Simulation summary

the gas-phase dissociative electron attachment e⁻ + Ir(hfac)(C2H4)2 → Ir(C2H4)2 + hfac⁻, hfac: hexafluoroacetylacetonato | ωB97M-V//ωB97X-D3(BJ) (remark: not checked against measurements) | 0 K thermochemical threshold energy 0.00 eV
sinoite (disilicon dinitride oxide), Cr replacing Si | DD-RSH-CAM (remark: less sure for a partly filled d or f shell; the carriers may be the host's own; a charge may not be stable; the host's gap may be too wide; this method missed its lab check) | (4-/2-) charge transition level above the VBM 7.67 eV | (4-/2-) charge transition level below the CBM 0.44 eV
one Pb atom on free-standing pristine monolayer 1H-MoS2, where it lands, in a periodic sheet of 81 atoms | r2SCAN+rVV10 | highest occupied eigenvalue aligned to the electrostatic vacuum potential on the atom's side -4.60 eV | LUMO energy relative to the vacuum level on the atom's side -4.15 eV
Al(CH3)3Cl* → Al(CH3)3* + Cl* on Ru(0001) | harmonic transition-state theory on RPBE//rev-vdW-DF2 (remark: a bond is so stretched that an adsorbate may be little more than its pieces; the barrier may be far too high, as the path may not begin at the reactant's lowest pose; further bonds break past the saddle) | log10 of the forward rate constant in s⁻¹ at 200 °C 2.1 | log10 of the forward rate constant in s⁻¹ at 300 °C 4.3 | log10 of the forward rate constant in s⁻¹ at 400 °C 5.9
aqueous cleavage of the Ti-N bond of Ti(OOH)(OH)2-NHTi(OH)3 (a cluster model of titanium nitride in peroxide) by HF2⁻, plus 3 explicit H2O, etchant conc. 1 M, route beginning with attachment of the incoming group to the metal | PBE0-D3(BJ)/SMD//B3LYP-D4 (remark: this method missed its lab check; the change with temperature is unreliable; the metal has fewer neighbors than in many solids, so may react far more easily than its film; the metal may hold too few waters; ωB97M-V's barriers on metals are below measured ones; forms with a further bridge, which can be much lower, were left out) | base-10 logarithm of the per-bond Eyring rate in s⁻¹ at 80 °C and an etchant concentration of 1 mol L⁻¹ 7.5
chlorine-covered silicon (110) surface, reaction SiCl2(g) + Cl* → SiCl3* (insertion in a surface bond) at a surface Si atom, 1.25 nm² slab cell | transition-state theory on ωB97M-V//r2SCAN+rVV10 with a CCSD(T) cluster correction (remark: not checked against measurements; includes the strain of a crowded layer) | log₁₀ of the first-order rate constant for reaction from the adsorbed state, in s⁻¹, at 800 °C 4.5 | log₁₀ of the first-order rate constant for reaction from the adsorbed state, in s⁻¹, at 1000 °C 5.6
zinc-blende AlP (space group F-43m), Mo on Al's site, charge +1, 2 unpaired electrons, no free-carrier scattering | r2SCAN + T-matrix and Boltzmann transport (remark: this method missed its lab check on dopants that give free carriers; the defect's scattering is probably a little low; leaves out scattering by the defect's spin or reorientation) | lattice heat conductivity for 1 × 10¹⁷ defects per cubic centimetre at 300 K 105 W m-1 K-1 | κph (T = 300 K, n_def = 1 × 10¹⁸ cm⁻³) 103 W m-1 K-1 | phonon contribution to the thermal conductivity at 300 K with 1 × 10¹⁹ defects per cm³ 87.9 W m-1 K-1 | phonon thermal conductivity at 300 K and a defect density of 1 × 10²⁰ cm⁻³ 48.0 W m-1 K-1 | lattice thermal conductivity at 300 K for a defect concentration of 1 × 10²¹ cm⁻³ 16.7 W m-1 K-1
a-InGaZnO4 (cooling rate 3 K/ps), O atom (bonded to 1 In, 1 Ga and 2 Zn; 2.56 Å from the defect) at an O vacancy (charge +2; the missing O was bonded to 2 Ga and 2 Zn; nearest metals Ga at 2.1 Å, Zn at 2.2 Å, Zn at 2.3 Å, Ga at 2.3 Å and In at 3.4 Å) | r2SCAN (remark: not checked against measurements; a learned potential made the glass; without the cell's charged background, about 0.2 eV higher per unit of positive charge; with the core hole its sign may differ) | ΔEB(O 1s, initial state) with respect to the pristine-film O average 0.89 eV | change in the atom's initial-state O 1s binding energy on introducing the defect 0.83 eV
gas-phase reaction MoCl4(NMe2) → MoCl4 + NMe2 | a collision-limit estimate on PBE0-D3(BJ) (remark: not checked against measurements) | log10 of the upper limit to the high-pressure-limit rate constant (s⁻¹) at 200 °C 0.3 | log10 of the upper limit to the high-pressure-limit rate constant (s⁻¹) at 300 °C 3.4 | log10 of the upper limit to the high-pressure-limit rate constant (s⁻¹) at 400 °C 5.6
NiAl (CsCl prototype) with Ni replaced by S at the Σ5 [001](310) STGB, boundary loaded with 1.29 solute atoms per nm² | PBEsol + Landauer transport (remark: the same calculation in r2SCAN missed its lab check on pure metals' clean boundaries; may not be converged) | change in specific resistance relative to the clean grain boundary 0.214 fΩ m² | resistance–area product (RA) 0.770 fΩ m² | 1 − T̄ (T̄ = mean electron transmission probability) 43.6 % | specific Landauer conductance (per unit area) 0.5670 ×10¹⁵ S/m²
TiAl (space group P4/mmm), slip by 1/2[1-10] on (111) | LDA on r2SCAN geometries (remark: not checked against measurements) | unstable stacking-fault energy, relaxed only along the normal 954 mJ/m²
amorphous oxide of In and Ga in the atomic ratio 1:1, In atom (bonded to 5 O and 1 H; to 6 O without the defect; 2.05 Å from the defect) at an O vacancy holding one H (charge -1; as H on metal; the missing O was bonded to 4 In; nearest metals In at 2.1 Å, In at 2.3 Å, In at 2.3 Å, In at 2.6 Å and Ga at 3.1 Å) | LAK on r2SCAN geometries (remark: such values missed their lab check, which had only other elements; a learned potential made the glass; it may ionize in a larger cell; metals trap two of the electrons, and in HSE06 such forms are almost never as stable as charge +1) | ¹¹⁵In quadrupolar coupling constant C_Q 191 MHz